Simulation summary

the gas-phase ion-pair formation e⁻ + SiCl2(NMe3) → SiCl(NMe3)⁺ + Cl⁻ + e⁻
functional: CCSD(T)//ωB97X-D3(BJ)
remark: not checked against measurements
thermodynamic threshold energy at 0 K: 6.70 eV

gas-phase reaction SiBr2(CH3)2 → SiBr(CH2)(CH3) + HBr
functional: CCSD(T)//PBE0-D3(BJ)
remark: the same calculation in ωB97M-V missed its lab check on main-group barriers; the saddle lies below the separated products
Eyring activation enthalpy at 298 K (single step): 315.6 kJ/mol

bare RuAl(110) surface, surface Ru atom (bonded to 6 Al and 4 Ru, and to 2 Cl of the adsorbate; 0.1 Å above the adsorbate-free surface's top heavy atom) beside reacted Si2Cl6 (split into Cl3Si2 (on Ru) and 3 × Cl (on Al and Ru)), at a coverage of 1.00/nm²
functional: r²SCAN on r²SCAN+rVV10 geometries
remark: other products may be lower
ground-state Bader charge of Ru: -1.23 e
Bader atomic charge q(Ru) in the core-hole final state, hole charge counted: -1.14 e

perovskite SrTiO3 with 6 Zr for Ti in 8 formula units, one quasi-random cell, stress-free, space group P21
functional: LDA
remark: not checked against measurements
computed band gap: 3.00 eV

the gas-phase abstraction Ru(dmbd)(CO)3 + H → Ru(CH3C(CH2)C(CH2)CH2)(CO)3 + H2, dmbd: 2,3-dimethylbutadiene
functional: r²SCAN-D4//ωB97X-D3(BJ)
remark: the same calculation in ωB97M-V missed its lab check on transition metals' reaction enthalpies
molar reaction enthalpy ΔrH at T = 298 K: -61.2 kJ/mol

non-crystalline SiO₂ carrying 4.1 OH per nm² of surface, C atom (in a molecule with no bond to the surface; bonded to 3 H and O) of intact adsorbed Hf(MeCp)2Me(OMe), at a coverage of 0.69/nm²
functional: r²SCAN+rVV10
remark: one small patch, and a learned potential made the glass; the surface is metastable, as it has a lower form
d_C-H: 1.09 Å
d_C-O: 1.42 Å
perpendicular height above the outermost heavy atom of the adsorbate-free substrate: 2.0 Å

the aqueous cleavage of the Ga-N bond of GaCl2(H2O)-NH2 (a cluster model of GaN) by acid hydrolysis with H3O⁺, 3 further explicit waters, etchant at 1 mol/L, hydrolysis
functional: B3LYP-D4/C-PCM
remark: this method missed its lab check; the metal has fewer neighbors than in many solids, so may react far more easily than its film; the metal may hold too few waters; ωB97M-V's barriers on metals are below measured ones
free energy rise between the two structures that determine the ωB97M-V barrier (25 °C): 58.4 kJ/mol

amorphous In-Zn mixed oxide with a molar In-to-Zn ratio of 1:1, O atom (bonded to 1 In and 3 Zn; 2.93 Å from the defect) at an O vacancy holding one H (charge -1; as H on metal; the missing O was bonded to 1 In and 3 Zn; nearest metals Zn at 1.8 Å, Zn at 2.1 Å, In at 2.2 Å, Zn at 2.4 Å and Zn at 3.3 Å)
functional: r2SCAN
remark: such values missed their lab check; a learned potential made the glass; it may ionize in a larger cell; metals trap two of the electrons, and in HSE06 such forms are almost never as stable as charge +1
¹⁷O quadrupolar coupling constant C_Q: 1.25 MHz
asymmetry ηQ of the quadrupole coupling tensor: 0.65

a-InGaZnO₄, O atom (neighbours Ga at 1.91 Å (which has 5 O), In at 2.16 Å (4 O), In at 2.20 Å (5 O); 4.4 Å from the defect) at an O vacancy holding one H (charge 0; as H on metal; the missing O was bonded to 1 In, 1 Ga and 1 Zn; nearest metals Ga at 1.8 Å, Zn at 2.1 Å, In at 2.5 Å, Zn at 2.7 Å and Zn at 3.2 Å)
functional: LAK on r²SCAN geometries
remark: not checked against measurements; a learned potential made the glass; it may ionize in a larger cell; this form is never the stable one in HSE06
isotropic ¹⁷O hyperfine constant a_iso: -55.7 MHz
¹⁷O hyperfine tensor eigenvalue closest to zero: -43.2 MHz
principal ¹⁷O HFCC (middle in magnitude): -43.8 MHz
largest-magnitude principal value of the ¹⁷O hyperfine tensor: -79.9 MHz

SiO2 on Si(110), Si atom (bonded to 4 O at 1.59 to 1.63 Å; 3.4 Å from the defect's centre; 2.5 Å into the amorphous SiO2 from the interface) at interstitial H (charge -1; 0.1 Å into the Si from the interface) in a stack
functional: HSE06 ΔSCF
remark: atoms' shifts narrowly missed their lab check; one small model of the interface; the frozen core made Si's shifts 12% too large in test molecules; includes this model's interface dipole
Si 2p BE shift (zero at the mean line inside defect-free Si): 2.67 eV

C segregants at the asymmetric 52.2° Σ75 (3 4̄ 0)/(2 1̄1 10) grain boundary in fcc Rh, lowest configuration found in the search, areal density 1.85 solute atoms/nm²
functional: PBEsol + Landauer transport
remark: the same calculation in r2SCAN missed its lab check on pure metals' clean boundaries
change in specific resistance relative to the clean grain boundary: 0.031 fΩ m²
specific resistance: 0.454 fΩ m²
mean electron reflection probability for incidence from the (3 4̄ 0) grain: 51.5 %
mean electron reflection probability for incidence from the (2 1̄1 10) grain: 51.0 %
area-normalized Landauer conductance: 1.128 ×10¹⁵ S/m²

gaseous BCl2(PH3), name: dichloro(phosphine)boron
functional: ωB97M-V without VV10//ωB97X-D3(BJ)
remark: not checked against measurements
average static electronic dipole polarizability: 11.4 Å3

neutral Au atom interacting with a neutral Pb atom in vacuum, lowest-energy state found, classical scattering from the repulsive branch, as a function of c.m. collision energy
functional: scalar-relativistic LDA
remark: not checked against measurements
transport cross section at 100 eV: 6.14 Å²
transport cross section at 300 eV: 4.13 Å²
transport cross section at 1000 eV: 2.44 Å²
transport cross section at 3000 eV: 1.41 Å²

hydroxylated β-Ga2O3(010), with 5.8 terminal OH and 5.8 bridging OH per nm², reaction O-H* + MoO2Cl2 → O-MoO2Cl* + HCl (first ligand exchange), 1.37 nm² cell
functional: HSE06-D3(BJ)//r²SCAN+rVV10
remark: not checked against measurements
binding energy before reaction (negative if bound): -1.75 eV
reaction energy with both reactants and products at infinite separation: -0.98 eV
reaction energy at the most stable site found, from separated reactants to separated products: -1.19 eV
ΔE_rxn from the separated reactants to the adsorbed products, prior to desorption: -1.37 eV
desorption energy of the gas-phase product: 0.38 eV

layered hexagonal (held flat) AlN with Lu on 16.7% of the cation sites, clamped to the wurtzite phase's (0001) plane at 0% biaxial strain, one quasi-random Al40Lu8N48 cell
functional: r²SCAN+rVV10
volume per cation site: 20.32 Å3
c/a axial ratio: 1.423
in-plane film stress, averaged over the two in-plane directions (tensile > 0): -28.2 GPa

hydrogen-passivated Si(100)-2×1 surface with a single H on every dimer atom, surface Si atom (bonded to 3 Si, and to O and Ru of the adsorbate; 1.2 Å below the adsorbate-free surface's top heavy atom) beside reacted RuO4 (split into O2Ru (on Si) and 2 × O (on Si)), at a coverage of 0.85/nm²
functional: r²SCAN+rVV10
remark: other products may be lower
shortest Si–Si bond length: 2.34 Å
maximum Si–Si bond length: 2.43 Å
Si–O bond length to the adsorbate: 1.73 Å
Si–Ru bond length to the adsorbate: 2.45 Å

reaction H2* + F* → HF* + H* on Mo(110) precovered with 8.0 O per nm², slab area 1.12 × 10⁻¹⁴ cm² per cell
functional: RPBE//rev-vdW-DF2
remark: it binds differently on the clean surface; the clean surface's value is doubtful
TS energy shift, covered minus clean surface, gas-referenced: 0.88 eV

the reactant complex of the gas-phase ligand exchange TaI5 + AlCl3 → TaClI4 + AlCl2I, singlet
functional: ωB97X-D3(BJ)
Ta–I separation for the bond that undergoes scission in the reaction: 2.81 Å
Mayer bond order of the reaction's scissile Ta–I bond: 0.77
Al–Cl separation for the bond that undergoes scission in the reaction: 2.11 Å
Mayer bond order of the reaction's scissile Al–Cl bond: 1.11
r_Ta–Cl (bond formed during the reaction): 4.32 Å
Ta-Cl Mayer bond order (bond formed by the reaction): 0.03

reaction 3 Rh(C2H4)2Cp(g) + 4/3 Si3H8(g) → Rh3Si4(s) + 3 CpH(g) + 6 C2H4(g) + 23/6 H2(g)
functional: ωB97M(2) with measured sublimation enthalpies and rev-vdW-DF2's formation energy of the solid
remark: the same calculation in ωB97M-V missed its lab check
ΔH(298 K) of reaction: -4.68 eV

Ru (space group P63/mmc), free-standing 1.21 nm diameter [2-1-10] nanowire, 23 atoms per repeat, 300 K, current along the wire
functional: RPBE on rescaled r²SCAN geometries
remark: not checked against measurements; functionals differ widely on its moments; its moments gain little, and may vanish with more k-points
conductance in the ballistic limit: 21.0 G₀
specific ballistic conductance Gb/A: 1.39 ×10¹⁵ S/m²
ratio of ballistic conductance per cross-sectional area to that of the bulk: 0.966
conductivity relative to bulk at the same constant relaxation time: 0.584

Ba-doped polar orthorhombic Hf₀.₅Zr₀.₅O₂ (Pca2₁) with Ba on 3.12% of cation sites and charge-compensating vacancies on 1.56% of O sites, ε_biax = 0%, (111) film, one Zr₁₆Hf₁₅BaO₆₃ SQS, monodomain, axes: 1 long, 3 along P (P = 0 in fluorite)
functional: r2SCAN
remark: not checked against measurements
second-order elastic constant C44: 88 GPa
second-order elastic constant C55: 81 GPa
second-order elastic constant C66: 115 GPa

adsorbate-free Mo(110) against model SiOCH (methylated a-SiO₂, 2.8 Si-bound CH₃ and 1.4 OH per square nanometre), initial uptake of bis(ethylcyclopentadienyl)ruthenium with no inhibitor, partial pressure of the precursor: 10 Pa
functional: transition-state theory on rev-vdW-DF2//r²SCAN+rVV10 (no better than guessing on published processes)
remark: this method missed its lab check on sticking probabilities; first steps on ideal surfaces, not a film's selectivity; one patch of a glass that a learned potential made; the limits are for a further step that takes 1 s or no time; the slab may have a lower form; this approach missed its lab check on selectivity; uptake on Mo(110) may be too high; uptake on SiOCH may be too high
lower estimate of log10 of the relative uptake rate, Mo(110) vs. SiOCH, at T = 150 °C: 19.1
upper limit of log10 of the uptake rate on Mo(110) over that on SiOCH at 150 °C: 22.0

aqueous cleavage of the Si-O bond of SiF-O at a corner of the cage Si4O6, whose other corners bear H (a cluster model of SiO2) by H3PO4, 3 additional explicit water molecules, 1 M etchant, associative pathway, not the lowest path found
functional: PBE0-D3(BJ)/SMD//B3LYP-D4
remark: this method missed its lab check
Gibbs free energy barrier at 25 °C (largest rise from the reactants or any preceding minimum): 37.5 kJ/mol

Si2H6 adsorbed on Si-terminated TaSi2(10-12) precovered with 6.5 I per nm², 1.53 nm² cell
functional: rev-vdW-DF2
remark: the surface itself rearranges; an adsorbed state may be short-lived; the search may have missed a lower arrangement of the layer
maximum Si-H bond length within the adsorbate: 1.50 Å
Si-Si bond length of the adsorbed species: 2.35 Å

gas-phase dissociative electron attachment e⁻ + Mo(NtBu)Br → Mo(NtBu)⁻ + Br
functional: r²SCAN-D4//ωB97X-D3(BJ)
remark: not checked against measurements
thermodynamic threshold energy at 0 K: 3.85 eV

COOH* → CO* + OH* reaction on aluminum-terminated γ-TiAl(110)
functional: optB88-vdW//rev-vdW-DF2
remark: not checked against measurements
energy change of the surface reaction, each species adsorbed on its own: -1.43 eV

gas-phase reaction AlHI2 → AlI + HI
functional: optB88-vdW//PBE0-D3(BJ)
remark: the same calculation in ωB97M-V missed its lab check
enthalpy change for the reaction at 298 K: 185.0 kJ/mol

MFM capacitor of tetragonal (P4mm) BaTiO₃ (001) with its Ir-terminated IrAl(001) top and bottom electrodes shorted, 16 cation planes thick, ending in TiO2 below and BaO above, CsCl-type IrAl strained to fit the film, abrupt single-domain model
functional: RPBE on r²SCAN+rVV10 geometries
remark: not checked against measurements; the electrode is strained by up to 6.2%; a band edge may be pinned at the Fermi level; carriers spilled into the film in r2SCAN+rVV10, so barriers and fields reflect a pinned band edge, not the interface
shift in the average of the top and bottom electron barriers on switching the polarization from down to up: 0.64 eV

gaseous HMe-amd, name: N,N'-dimethylacetamidine
functional: binary-encounter-Bethe (BEB) theory on Hartree-Fock orbitals with an ωB97M-V threshold
remark: not checked against measurements
70 eV total electron ionisation (EI) cross-section: 14.5 Å²
100 eV total electron ionisation (EI) cross-section: 14.2 Å²
200 eV total electron ionisation (EI) cross-section: 11.4 Å²
500 eV total electron ionisation (EI) cross-section: 6.76 Å²
1000 eV total electron ionisation (EI) cross-section: 4.11 Å²

the gas-phase dissociative ionization e⁻ + Se(SiH3) → Se⁺ + SiH3 + 2 e⁻
functional: PBE0-D3(BJ)//ωB97X-D3(BJ)
remark: not checked against measurements
thermodynamic threshold energy at 0 K: 12.90 eV

gas-phase reaction Hf(CH3)2Cp2 + cyclo[CH2SiH2CH2SiH2] → Hf(CH2SiH2CH2SiH2CH3)(CH3)Cp2, second reactant: a molecular model of a carbosilane ring of two Si; surface modeled: a low-k organosilicate
functional: ωB97X-D3(BJ)
r_Hf–C (broken bond, product geometry): 5.87 Å
Mayer bond order of the broken Hf-C bond in the product: 0.00
length of the new hafnium–carbon bond in the reaction product: 2.26 Å
Mayer's bond order for the new hafnium-carbon bond in the reaction product: 0.92
length of the new silicon–carbon bond in the reaction product: 1.87 Å
Mayer's bond order for the new silicon-carbon bond in the reaction product: 1.12

ion-pair production of [SF₅]⁺ and [SF₅]⁻ from S₂F₁₀ by electron impact in the gas phase, parent molecule: disulfur decafluoride
functional: ωB97M-V//ωB97X-D3(BJ)
remark: not checked against measurements
thermodynamic threshold energy at 0 K: 7.12 eV